Computed values

r2SCAN+rVV10 with HSE06 band edges gives BaSi2O5(100) (Pnma) contacted by Ni2Si(100) (Pnma) (remark: this method failed a lab check: a barrier's change between two metals on one substrate) an electron Schottky barrier of 2.65 eV and a hole Schottky barrier of 4.03 eV.